mercury(II) sulfate (HgSO<sub>4</sub>) [Pmn2<sub>1</sub>] was studied in r2SCAN meta-GGA, where its shear modulus (VRH average) equals 21.56 GPa, its Young's modulus E in the Hill approximation equals 58.91 GPa, its Poisson's ratio from the Hill-averaged bulk and shear moduli equals 0.366, its longitudinal sound velocity v<sub>l</sub> (polycrystalline) equals 3.995 km/s and its shear sound speed (polycrystalline) equals 1.837 km/s.